4H-silicon carbide, complex formed by S at the C position and Ti at the Si position, 4H polytype, charge 0, spin 1, on the quasi-cubic site of C and the quasi-cubic site of Si, about C3v symmetry, nucleus: C with 4 Si at 1.86 to 1.89 Å, 5.31 Å from the atom with the most spin, mean of 3 alike
functional: PBEsol on HSE06 geometries
isotropic HFCC for ¹³C: 4.76 MHz
b(¹³C) (where A∥ = a + 2b): 0.40 MHz
spin density integrated over the atom's Voronoi cell: 0.010 electrons